First-principles data

## NpGeBr6 [C2/m, #12]
r²SCAN+rVV10 results
total magnetic moment per atom: 0.00 μ_B/atom

## CaCo2Cl6 [C2/m]
r²SCAN+U+rVV10 results
total magnetic moment per atom: 0.00 μ_B/atom

## Rh2La5 [C2/c, #15]
DFT (r2SCAN) results
total magnetic moment per atom: 0.09 μ_B/atom

## Tc2EuO8 [P-3m1, #164]
r²SCAN+rVV10 results
total magnetic moment per atom: 0.64 μ_B/atom